First-principles data

Calculations on an O atom (bonded to 3 Ga at 1.89 to 1.92 Å) in reduced-density amorphous InGaZnO<sub>4</sub> (ρ = 5.53 g cm⁻³) (defect-free, melt-quenched sample 4) with r2SCAN meta-GGA (remark: such values missed their lab check; a learned potential made the glass) yield a C_Q(¹⁷O) of 5.44 MHz and a quadrupolar asymmetry parameter η<sub>Q</sub> of 0.22.